DFT results

When Sc$_3$Au$_2$Zn (P4/mmm, tetragonal) is calculated with DFT (r2SCAN), the N(E$_F$) is 0.62 per eV per atom.
When Ta$_3$MoFe$_2$ (P4/mmm, tetragonal) is calculated with DFT (r2SCAN), the compression modulus is 219 GPa.
When C$_{30}$H$_{24}$CoN$_4$O$_8$ (P$\bar{1}$, triclinic) is calculated with r²SCAN+rVV10, the stiffness coefficient c$_{11}$ is 41.8 GPa, the stiffness coefficient c$_{12}$ is 17.6 GPa, the stiffness coefficient c$_{13}$ is 26.3 GPa, the stiffness coefficient c$_{22}$ is 18.8 GPa, the stiffness coefficient c$_{23}$ is 15.6 GPa and the stiffness coefficient c$_{33}$ is 49.3 GPa.
When Ag$_3$F (P2$_1$/m, monoclinic) is calculated with DFT (r2SCAN), the CIE 1976 lightness is 80, the CIE a* is -2, the b* value is 32 and the CIELAB chroma is 32.
When AuIn$_6$Bi$_2$ (P2/m, monoclinic) is calculated with r²SCAN+rVV10, the real relative permittivity (n² − k²) at 633 nm is -15 and the dielectric loss factor ε″ at 633 nm wavelength is 32.
We ran DFT (r2SCAN) on RbNaLi$_6$Si$_2$O$_8$ (C2/m, monoclinic) and found that its stiffness coefficient c$_{44}$ is 45.4 GPa, its stiffness coefficient c$_{55}$ is 36.3 GPa, its stiffness coefficient c$_{66}$ is 44.5 GPa, its stiffness coefficient c$_{15}$ is 8.7 GPa, its stiffness coefficient c$_{25}$ is 2.1 GPa and its stiffness coefficient c$_{35}$ is -7.3 GPa.
When K$_3$Eu(AsO$_4$)$_2$ (P2$_1$/m, monoclinic) is calculated with DFT (r2SCAN), the net spin moment is 0.43 μB per atom.
When Ca2MgGa3 (Cm) is calculated with DFT (r2SCAN), the Im ε$_{inter}$ at ħω = 0.5 eV is 18, the Im ε$_{inter}$ at ħω = 0.75 eV is 26, the Im ε$_{inter}$ at ħω = 1 eV is 20, the Im ε$_{inter}$ at ħω = 1.25 eV is 20, the Im ε$_{inter}$ at ħω = 1.5 eV is 27 and the Im ε$_{inter}$ at ħω = 2 eV is 31.
We ran r²SCAN+rVV10 on Rb$_3$NdTb$_2$Se$_6$ (C2/m, monoclinic) and found that its m$_e$* along b is 0.46 m_e, its effective electron mass in the a direction is 0.47 m_e and its conduction-band effective mass normal to the (001) plane is 0.70 m_e.
We ran r²SCAN+U on Ba$_4$FeIr$_2$O$_{10}$ (Cmc2$_1$, orthorhombic) and found that its fractional change in magnetic moment per fractional change in volume is 0.02 and its bulk modulus is 105 GPa.
We ran DFT (r2SCAN) on LiNpTi$_2$O$_8$ (C2/m, monoclinic) and found that its cell volume per atom is 11.5 Å³ per atom.
We ran r²SCAN+rVV10 on Cs$_3$KPu$_2$Br$_9$ (C2/m, monoclinic) and found that its net spin moment is 0.00 μB per atom.